{"compound": "BaSrMgTeO6", "space_group": "F-43m", "system": "holes", "method": "r2SCAN with spin–orbit coupling", "maximum power factor per unit relaxation time (PF/τ) at 300 K [×10¹⁰ W/(m K² s)]": 32, "maximum power factor per unit relaxation time (PF/τ) at 600 K [×10¹⁰ W/(m K² s)]": 57, "maximum power factor per unit relaxation time (PF/τ) at 900 K [×10¹⁰ W/(m K² s)]": 67}
{"compound": "Sr2PN3", "space_group": "Cmce", "system": "conduction electrons", "method": "r2SCAN with spin–orbit coupling", "max. power factor/τ (Seebeck magnitude ≥ 100 μV/K, T = 300 K) [×10¹⁰ W/(m K² s)]": 6.6}